Calculated properties

Calculations on AuCuSn2 (P3m1) (+2% uniaxial strain along [0001], other dimensions held) with DFT-LDA (remark: doubtful) yield an energy relative to the unstrained cell of 4.568 meV/atom.